surface reaction MoOF$_4$(ads) + B(ads) → MoOF$_3$(ads) + BF(ads) on Mo(110) / harmonic transition-state theory on optB88-vdW//rev-vdW-DF2 (remark: the same calculation in rev-vdW-DF2 missed its lab check on barriers) / log10 of the forward rate constant in s⁻¹ (200 °C, per site at unit coverages): 6.0 / log10 of the forward rate constant in s⁻¹ (300 °C, per site at unit coverages): 7.2 / log10 of the forward rate constant in s⁻¹ (400 °C, per site at unit coverages): 8.0 / log10 of the backward rate constant in s⁻¹ (300 °C, per site at unit coverages): -2.1
aqueous [Cu(NO3)2(H2O)2]⁻, tetrahedral, singlet, ligand bound by 2 O; ligand, in any protonation state: nitrate / B3LYP-D4/C-PCM with no outer waters / O-H bond length of the most positive H: 0.970 Å / zero-point energy: 208.3 kJ/mol / coordination number of Cu: 4
initially unpassivated nickel (100) surface with sulfur adsorbed to an areal density of 4.2 atoms/nm², removal of one surface atom as Ni(g), 0.96 nm² cell / r2SCAN+rVV10 (remark: not checked against measurements; an upper bound) / removal energy (at the easiest site found, with any ligands taken from the surface): 5.80 eV
rearranged OH-terminated amorphous Al$_2$O$_3$ with 1.8 OH/nm² replaced by Cl, 1.11 nm² cell / r2SCAN+rVV10 (remark: a rebuilt layer, which a real surface needn't reach; one patch of a glass that a learned potential made) / highest occupied level of the slab's upper half (relative to vacuum): -7.32 eV / lowest unoccupied level of the slab's upper half (relative to vacuum): -2.35 eV
elementary step SiH$_2$F* + * → SiHF* + H* on Ru(0001) / RPBE//rev-vdW-DF2 / activation barrier from the adsorbed reactant: 0.02 eV
clean W(110), (cyclopentadienyl)tris(dimethylamido)hafnium adsorbed on a full inhibitor layer of pyrrole (bound by pyrrole → C4H4N* + ½ H2; 4.7 per nm²), 1.48 nm² cell / r2SCAN+rVV10 / shortest distance from the molecule's C to an inhibitor's H: 2.42 Å / height of the precursor's Hf above the undisturbed layer's top heavy atom: 2.0 Å / net Bader charge of the adsorbed molecule: -0.01 e
gaseous Ir(C5Me5)(C2H4)2, name: bis(ethylene)(pentamethylcyclopentadienyl)iridium / ωB97M-V//ωB97X-D3(BJ) / change in the cation's energy on relaxing from the neutral's geometry: -0.53 eV
NiAl intermetallic (Pm$\bar{3}$m, #221), freestanding (111) thin film (t = 0.74 nm), 9 atomic layers, both faces Al-terminated, with 7.1 H atoms/nm² adsorbed in an ordered layer on the top face, 300 K, current along [10-1] / RPBE on rescaled r2SCAN geometries (remark: not checked against measurements) / ballistic conductance per width (Fermi level shifted by -0.2 eV): 7.26 G₀/nm / ballistic conductance per width (Fermi level shifted by -0.1 eV): 6.77 G₀/nm / ballistic conductance per width (Fermi level shifted by +0.1 eV): 7.16 G₀/nm / ballistic conductance per width (Fermi level shifted by +0.2 eV): 7.18 G₀/nm
the aqueous oxidation of the Ge-Si bond of GeH2(OH)-SiH3 (a cluster model of SiGe) by H2O2, 3 further explicit waters, etchant at 1 mol/L, multistep oxidation / B3LYP-D4/C-PCM (remark: this method missed its lab check; ωB97M-V's barriers for Ge and SiGe are far above those from measured etch rates) / Gibbs energy rise at 25 °C (between the two points that set ωB97M-V's barrier): 85.1 kJ/mol
low-density amorphous InGaZnO$_4$ (5.24 g/cm³), O atom (bonded to 1 In, 1 Ga and 1 Zn; 3.44 Å from the defect) at an O vacancy holding one H (charge +1; as H on metal; the missing O was bonded to 2 Ga and 2 Zn; nearest metals Ga at 1.8 Å, Ga at 1.9 Å, Zn at 2.6 Å, Zn at 3.3 Å and Zn at 3.6 Å) / r2SCAN (remark: such values missed their lab check; a learned potential made the glass) / quadrupole coupling C_Q of ¹⁷O: 4.31 MHz / field-gradient asymmetry η: 0.27
zinc-blende GaAs, C$_{\mathrm{Ga}}$ defect, charge +1, no free-carrier scattering, 1e20 defects/cm³ / HSE06 (partly with r2SCAN force constants) + T-matrix and Boltzmann transport (remark: the same calculation in r2SCAN missed its lab check on dopants that give free carriers) / mean phonon-defect scattering rate from the mass change alone (0.5 THz): 0.0070 ns⁻¹ / mean phonon-defect scattering rate from the mass change alone (1 THz): 0.12 ns⁻¹ / mean phonon-defect scattering rate from the mass change alone (1.5 THz): 0.73 ns⁻¹ / mean phonon-defect scattering rate from the mass change alone (2 THz): 4.0 ns⁻¹ / mean phonon-defect scattering rate from the mass change alone (3 THz): 35 ns⁻¹ / mean phonon-defect scattering rate from the mass change alone (4 THz): 13 ns⁻¹
substitutional W on the Ru site in amorphous Ru$_{37}$Ta$_{37}$N$_{26}$, mean over sites / RPBE on r2SCAN geometries (remark: not checked against measurements; a learned potential made the glass; only 2 sites gave a value; sites were chosen for an easy hop of the host's atom) / binding energy to a neighbouring Ru vacancy (positive if they attract): 0.15 eV / barrier to hop into a neighbouring Ru vacancy: 1.09 eV / activation energy of the vacancy hop relative to Ru's own (barrier difference less binding): -0.42 eV
EtSH adsorbed on Si(100)-(2×1), with one OH and one H on each dimer, and every OH on the same side of the row, coverage 0.85 per nm², intact / CCSD(T)-corrected RPA+rSE//r2SCAN+rVV10 (remark: not checked against measurements) / adsorption energy (negative if bound): -0.50 eV
non-crystalline Ga-Zn oxide of metal composition Ga:Zn = 1:1, O atom (bonded to 2 Ga and 1 Zn; 3.57 Å from the defect) at an O vacancy (charge 0; the missing O was bonded to 1 Ga and 3 Zn; nearest metals Ga at 1.6 Å, Zn at 1.8 Å, Zn at 2.5 Å, Zn at 2.7 Å and Ga at 3.6 Å) / r2SCAN (remark: such values missed their lab check; a learned potential made the glass) / quadrupole coupling C_Q of ¹⁷O: 5.00 MHz / field-gradient asymmetry η: 0.69
Si$_2$N$_2$O (Cmc2$_1$, #36), H$_{\mathrm{i}}$–C$_{\mathrm{N}}$ complex, charge 0, atom: N with 3 Si at 1.73 to 1.74 Å, 2.7 Å from the defect / HSE06 ΔSCF on r2SCAN geometries (remark: such values missed their lab check) / core-level N 1s binding-energy shift (relative to the perfect crystal): 0.15 eV
3R-MoS$_2$, P$_{\mathrm{S}}$ defect, on the 3a site with 3 Mo neighbours at a mean 2.40 Å / HSE06 (remark: not checked against measurements) / highest stable charge: 0.00 e / lowest stable charge: -1 e